Calculated properties

Compound & Symmetry & System & Method & Remark & E_form [eV] \\
\hline
tetragonal Ag2GaSnSe4 & I-4, #82 & neutral point defect Ga(Sn), 40 atoms per supercell, pure elements as reference & HSE06 & doubtful: it includes the strain energy of another functional's geometry & -1.45 \\
monoclinic W5Mo7 & P2/m, #10 & neutral point defect Vac(Mo) (site 3 of 4), 24-atom simulation cell, Mo-rich chemical potentials & HSE06 & doubtful: it includes the strain energy of another functional's geometry & 3.97 \\
Hg4S3Se & P3m1 & neutral S vacancy (site 1 of 6), 48-atom cell, from the pure elements & PBEsol & - & 1.38 \\
Tl2MnGeCl6 & R-3 & neutral Ge-on-Tl antisite, 30-atom cell, from the pure elements & HSE06 & not the ground state; doubtful: it includes the strain energy of another functional's geometry & 2.98 \\
hexagonal KV3Sb5 & P6/mmm, #191 & neutral point defect Va(Sb) (6-fold site), 27 atoms per supercell, pure elements as reference & r2SCAN & - & 3.22 \\
HfCuAl5 & P4/mmm & neutral Cu-on-Hf antisite, 28-atom cell, from the pure elements & r²SCAN-L & doubtful: it includes the strain energy of another functional's geometry & 1.35 \\
tetragonal Sc3CoZn2 & P4/mmm, #123 & neutral point defect Sc(Co), 24 atoms per supercell, pure elements as reference & BEEF-vdW & doubtful: it includes the strain energy of another functional's geometry & 2.09 \\
hexagonal YIr6Ge3Si & P-6m2, #187 & neutral point defect Vac(Ge), 33 atoms per supercell, pure elements as reference & SCAN+rVV10 & doubtful: it includes the strain energy of another functional's geometry & 3.87 \\
RbCrSnSe4 & Pm & neutral Se vacancy (site 3 of 4), 28-atom cell, from the pure elements & PET-OMat-S (machine-learned potential) & - & 1.98 \\
MnO2 & Pnnm & neutral O vacancy, 24-atom cell, O-rich & HSE06 & doubtful: it includes the strain energy of another functional's geometry & 2.23 \\
rhombohedral La2ZnPtO6 & R-3, #148 & neutral point defect Vac(O), 30 atoms per supercell, pure elements as reference & r²SCAN+rVV10 & - & 3.18 \\
Mg5Zn3 & P63/mcm & neutral H interstitial, 32-atom cell, from the pure elements & PET-MAD-S 1.6 (machine-learned potential) & - & 0.43 \\
tetragonal TaSiTe & P4/nmm, #129 & neutral point defect Vac(Si), 24 atoms per supercell, pure elements as reference & rVV10 & - & 2.44 \\
rhombohedral Mg4ZrNb3N8 & R-3m, #166 & neutral point defect Zr(Mg) (site 1 of 2), 32 atoms per supercell, pure elements as reference & optB86b-vdW & doubtful: it includes the strain energy of another functional's geometry & -1.64 \\
monoclinic Mg2Ru2P & C2/m, #12 & neutral point defect H(i), 30 atoms per supercell, pure elements as reference & LDA & doubtful: it includes the strain energy of another functional's geometry & -0.02 \\
cubic TiMnIrGe & F-43m, #216 & neutral point defect Ge(Ir), 32 atoms per supercell, pure elements as reference & TM & doubtful: it includes the strain energy of another functional's geometry & 3.01 \\